Calculated properties

At the r2SCAN+U level, BaPu(BO3)2 in R-3 shows an enthalpy of formation of -3.12 eV per atom.